First-principles data

compound, symmetry, functional, result
C17H17NO4Zn, "C2, monoclinic", r2SCAN+rVV10, absolute value of the nuclear quadrupole coupling constant of zinc 12.5 MHz; maximum zinc nuclear quadrupole resonance (NQR) frequency 3.58 MHz
AuGaO2, "P63/mmc, hexagonal", r²SCAN, absolute value of the nuclear quadrupole coupling constant of oxygen 2.67 MHz; maximum oxygen nuclear quadrupole resonance (NQR) frequency 0.800 MHz
LaPtGaSi, "Cmcm, orthorhombic", r²SCAN, absolute value of the nuclear quadrupole coupling constant of gallium 13.1 MHz; maximum gallium nuclear quadrupole resonance (NQR) frequency 7.15 MHz; Si-site Vzz -2.43 ×10²¹ V/m²; asymmetry parameter η of the Si EFG tensor 0.12
MgZrTi3S8, R-3m, r²SCAN, absolute value of the nuclear quadrupole coupling constant of zirconium 9.65 MHz; maximum zirconium nuclear quadrupole resonance (NQR) frequency 2.89 MHz; Ti-site Vzz -2.26 ×10²¹ V/m²; asymmetry parameter η of the Ti EFG tensor 0.62; absolute value of the nuclear quadrupole coupling constant of titanium 13.5 MHz; maximum titanium nuclear quadrupole resonance (NQR) frequency 2.78 MHz
BaCa2Cu, "Cmcm, orthorhombic", r²SCAN, absolute value of the nuclear quadrupole coupling constant of calcium 0.959 MHz; maximum calcium nuclear quadrupole resonance (NQR) frequency 0.200 MHz; Cu-site Vzz -2.62 ×10²¹ V/m²; asymmetry parameter η of the Cu EFG tensor 0.82; absolute value of the nuclear quadrupole coupling constant of copper 13.9 MHz; maximum copper nuclear quadrupole resonance (NQR) frequency 7.70 MHz
MgHf2Ru5B2, "P4/mbm, tetragonal", r²SCAN, absolute value of the nuclear quadrupole coupling constant of hafnium 698 MHz; maximum hafnium nuclear quadrupole resonance (NQR) frequency 145 MHz; B-site Vzz 0.25 ×10²¹ V/m²; asymmetry parameter η of the B EFG tensor 0.25; absolute value of the nuclear quadrupole coupling constant of boron 0.249 MHz; maximum boron nuclear quadrupole resonance (NQR) frequency 0.126 MHz
MgAg3Al2, "P4/mmm, tetragonal", r²SCAN, absolute value of the nuclear quadrupole coupling constant of aluminum 1.50 MHz; maximum aluminum nuclear quadrupole resonance (NQR) frequency 0.449 MHz
InAs, P42/mnm, r2SCAN+rVV10, absolute value of the nuclear quadrupole coupling constant of arsenic 6.86 MHz; maximum arsenic nuclear quadrupole resonance (NQR) frequency 3.69 MHz
La2Mg6Zn3, "P-62m, hexagonal", r²SCAN, absolute value of the nuclear quadrupole coupling constant of zinc 5.41 MHz; maximum zinc nuclear quadrupole resonance (NQR) frequency 1.62 MHz
Pb4GdSb3O13, "R3m, rhombohedral", r²SCAN, absolute value of the nuclear quadrupole coupling constant of antimony 162 MHz; maximum antimony nuclear quadrupole resonance (NQR) frequency 48.6 MHz
TiPdCu, I4mm, r²SCAN, absolute value of the nuclear quadrupole coupling constant of palladium 73.5 MHz; maximum palladium nuclear quadrupole resonance (NQR) frequency 22.1 MHz; Cu-site Vzz -1.84 ×10²¹ V/m²; asymmetry parameter η of the Cu EFG tensor 0.00; absolute value of the nuclear quadrupole coupling constant of copper 9.81 MHz; maximum copper nuclear quadrupole resonance (NQR) frequency 4.91 MHz
Ca2EuIrO6, "R-3, rhombohedral", r²SCAN, absolute value of the nuclear quadrupole coupling constant of oxygen 4.43 MHz; maximum oxygen nuclear quadrupole resonance (NQR) frequency 1.32 MHz
BaMg2Zn2Sn2, "R-3m, rhombohedral", r²SCAN, absolute value of the nuclear quadrupole coupling constant of magnesium 0.599 MHz; maximum magnesium nuclear quadrupole resonance (NQR) frequency 0.180 MHz; Zn-site Vzz -1.40 ×10²¹ V/m²; asymmetry parameter η of the Zn EFG tensor 0.00; absolute value of the nuclear quadrupole coupling constant of zinc 4.13 MHz; maximum zinc nuclear quadrupole resonance (NQR) frequency 1.24 MHz
Li2MnInS4, "P2/m, monoclinic", r²SCAN, absolute value of the nuclear quadrupole coupling constant of indium 23.4 MHz; maximum indium nuclear quadrupole resonance (NQR) frequency 3.89 MHz
Zn2GeF6, P-31m, r²SCAN, absolute value of the nuclear quadrupole coupling constant of germanium 1.08 MHz; maximum germanium nuclear quadrupole resonance (NQR) frequency 0.179 MHz; F-site Vzz -7.57 ×10²¹ V/m²; asymmetry parameter η of the F EFG tensor 0.38
C16H10BrF3N2O, P-1, r2SCAN+rVV10, absolute value of the nuclear quadrupole coupling constant of bromine 549 MHz; maximum bromine nuclear quadrupole resonance (NQR) frequency 275 MHz
LaScPd5Si2, "P4/mmm, tetragonal", r²SCAN, absolute value of the nuclear quadrupole coupling constant of scandium 5.38 MHz; maximum scandium nuclear quadrupole resonance (NQR) frequency 1.15 MHz; Si-site Vzz 0.14 ×10²¹ V/m²; asymmetry parameter η of the Si EFG tensor 0.00
ScRu2Be2, "P4/mbm, tetragonal", r²SCAN, absolute value of the nuclear quadrupole coupling constant of ruthenium 89.9 MHz; maximum ruthenium nuclear quadrupole resonance (NQR) frequency 25.6 MHz; Be-site Vzz 0.049 ×10²¹ V/m²; asymmetry parameter η of the Be EFG tensor 0.35; absolute value of the nuclear quadrupole coupling constant of beryllium 0.063 MHz; maximum beryllium nuclear quadrupole resonance (NQR) frequency 0.032 MHz
LaZnSnH, "P4/nmm, tetragonal", r²SCAN, absolute value of the nuclear quadrupole coupling constant of hydrogen 0.0086 MHz; maximum hydrogen nuclear quadrupole resonance (NQR) frequency 0.0064 MHz
RbNa(O2)2, "P-1, triclinic", r²SCAN, absolute value of the nuclear quadrupole coupling constant of sodium 1.49 MHz; maximum sodium nuclear quadrupole resonance (NQR) frequency 0.822 MHz
CaCeCu2Ge2, "P-3m1, trigonal", r²SCAN, absolute value of the nuclear quadrupole coupling constant of copper 40.3 MHz; maximum copper nuclear quadrupole resonance (NQR) frequency 20.1 MHz; Ge-site Vzz 2.67 ×10²¹ V/m²; asymmetry parameter η of the Ge EFG tensor 0.01; absolute value of the nuclear quadrupole coupling constant of germanium 12.7 MHz; maximum germanium nuclear quadrupole resonance (NQR) frequency 2.11 MHz
Ca2Au6Ga, "P-3m1, trigonal", r²SCAN, absolute value of the nuclear quadrupole coupling constant of gallium 10.7 MHz; maximum gallium nuclear quadrupole resonance (NQR) frequency 5.33 MHz
Sc5HfGa3, P63/mcm, r²SCAN, absolute value of the nuclear quadrupole coupling constant of gallium 9.85 MHz; maximum gallium nuclear quadrupole resonance (NQR) frequency 4.97 MHz
HfZrRh, "P4/mmm, tetragonal", r²SCAN, absolute value of the nuclear quadrupole coupling constant of zirconium 12.0 MHz; maximum zirconium nuclear quadrupole resonance (NQR) frequency 3.61 MHz
GaBr2F, Pnna, r2SCAN+rVV10, absolute value of the nuclear quadrupole coupling constant of bromine 364 MHz; maximum bromine nuclear quadrupole resonance (NQR) frequency 182 MHz; F-site Vzz 13.8 ×10²¹ V/m²; asymmetry parameter η of the F EFG tensor 0.34
KBiCdCl6, "P-31c, trigonal", r2SCAN+rVV10, absolute value of the nuclear quadrupole coupling constant of bismuth 24.7 MHz; maximum bismuth nuclear quadrupole resonance (NQR) frequency 4.12 MHz; Cd-site Vzz 0.159 ×10²¹ V/m²; asymmetry parameter η of the Cd EFG tensor 0.00; Cl-site Vzz -8.42 ×10²¹ V/m²; asymmetry parameter η of the Cl EFG tensor 0.67
MgNiRh2, I-4m2, r²SCAN, absolute value of the nuclear quadrupole coupling constant of nickel 0.747 MHz; maximum nickel nuclear quadrupole resonance (NQR) frequency 0.374 MHz
RaPb2As2, R-3m, r2SCAN+rVV10, absolute value of the nuclear quadrupole coupling constant of arsenic 48.6 MHz; maximum arsenic nuclear quadrupole resonance (NQR) frequency 24.3 MHz
Ba2PdCu3Sb4, "P-4m2, tetragonal", r²SCAN, absolute value of the nuclear quadrupole coupling constant of palladium 16.5 MHz; maximum palladium nuclear quadrupole resonance (NQR) frequency 4.94 MHz
AgMoAsO6, "P-31c, trigonal", r²SCAN, absolute value of the nuclear quadrupole coupling constant of oxygen 4.14 MHz; maximum oxygen nuclear quadrupole resonance (NQR) frequency 1.15 MHz
Rb2KNbOF5, "I4mm, tetragonal", r²SCAN, absolute value of the nuclear quadrupole coupling constant of potassium 0.675 MHz; maximum potassium nuclear quadrupole resonance (NQR) frequency 0.337 MHz; Nb-site Vzz -0.48 ×10²¹ V/m²; asymmetry parameter η of the Nb EFG tensor 0.00; absolute value of the nuclear quadrupole coupling constant of niobium 3.75 MHz; maximum niobium nuclear quadrupole resonance (NQR) frequency 0.625 MHz
SrScAsO, Pmc21, r²SCAN, absolute value of the nuclear quadrupole coupling constant of scandium 34.5 MHz; maximum scandium nuclear quadrupole resonance (NQR) frequency 7.12 MHz; As-site Vzz 2.59 ×10²¹ V/m²; asymmetry parameter η of the As EFG tensor 0.09; absolute value of the nuclear quadrupole coupling constant of arsenic 19.5 MHz; maximum arsenic nuclear quadrupole resonance (NQR) frequency 9.77 MHz